Simulation summary

Crystal, Space group, Case, Method, Remark, Result
substitutional Cl–V_Al pair diffusion along the Σ3 (111)[1-10] symmetric tilt grain boundary in CsCl-type RhAl, -, -, DFT (r2SCAN), not checked against measurements, segregation energy relative to the same defect in bulk RhAl (negative = favourable) -1.87 eV
gaseous SiMeBr3, -, name: tribromo(methyl)silane, G0W0@ωB97X-D3(BJ)//ωB97X-D3(BJ), not checked against measurements, "ionisation energy of occupied level 8, counted from the highest, degenerate levels grouped 23.3 eV; ionisation energy of occupied level 9, counted from the highest, degenerate levels grouped 24.2 eV; ionisation energy of occupied level 10, counted from the highest, degenerate levels grouped 25.3 eV"
Mo3Si, Pm-3n, C migration by the interstitial mechanism, r²SCAN+rVV10 + harmonic transition-state theory on rescaled r²SCAN geometries and vibrations, "not checked against measurements; most of the impurity would be trapped at vacancies, so a measured diffusivity would be lower", log10 of the diffusion coefficient in m²/s at 100 °C -11.7; log10 of the diffusion coefficient in m²/s at 400 °C -9.5; log10 of the diffusion coefficient in m²/s at 800 °C -8.5; Arrhenius activation energy Ea of diffusion at 400 °C 0.37 eV; log₁₀ of the diffusivity prefactor in m²/s at 400 °C -6.7
gas-phase dissociative ionization e⁻ + Zr(OMe)4(OMe2) → Zr(OMe)3(OMe2)⁺ + OCH3 + 2 e⁻, -, -, PBE0-D3(BJ)//ωB97X-D3(BJ), not checked against measurements, thermodynamic threshold (T = 0 K) 8.85 eV
disilicon dinitride oxide (Si2N2O), "Cmc21, orthorhombic", "Bi substitutional on Si (BiSi), charge 0, spin 1/2, about C1 symmetry, nucleus: N with 2 Si at 1.70 to 1.71 Å and 1 Bi at 2.10 Å, 3.35 Å from the atom with the most spin", hybrid DFT (HSE06), -, local p-channel spin population (PAW-sphere projection) 0.061 electrons
amorphous HfO2 with 6.7 F per nm², -, "surface Hf atom (bonded to 5 O and F, and to F of the adsorbate; 3.2 Å below the adsorbate-free surface's top heavy atom; one of 2 alike) beside reacted XeF2 (split into Xe (with no bond to the surface) and 2 × F (on Hf)), coverage 0.84 per nm²", HSE06 ΔSCF on r²SCAN+rVV10 geometries, "its lab check passed, but had no case like this; one small patch, and a learned potential made the glass; the surface is metastable, as it has a lower form; its calibration, in a metal, may not carry over; other products may be lower; less sure for a transition metal in a compound", "EB(Hf 4f7/2) (adsorbate-free surface E_vac = 0, calibrated to one experimental line) 22.32 eV"
C at the Σ3 (112) symmetric tilt boundary with a [1-10] tilt axis in fcc iridium, -, solute coverage 1.38 atoms/nm², RPBE, the same calculation in r2SCAN missed its lab check, "minimum segregation energy over all sites, relative to the most stable bulk Ir site (negative if bound) -0.92 eV"
wurtzite zinc oxide, "P63mc, hexagonal", "Ag–N complex (AgZn–NO), charge +2, C1 but nearly Cs symmetry, local vibrational mode: the only one, mainly a stretch of O-N", DFT (r2SCAN), "its lab check passed, but had no case like this", ν_harm(¹⁵N) − ν_harm(¹⁴N) for isotopic substitution of the defect N -24.0 cm^-1; Δω_harm (¹⁶O → ¹⁸O at an O site 1.27 Å from the defect N) -34.5 cm^-1